Calculated properties

## N2O adsorbed on the Rh(111) surface precovered with 9.9 × 10^14 O atoms/cm², slab area 1.01 × 10⁻¹⁴ cm² per cell
rev-vdW-DF2 results
remark: the search may have missed a lower arrangement of the layer
N-N bond length of the adsorbed species: 1.14 Å
d(N–O) in the adsorbate: 1.19 Å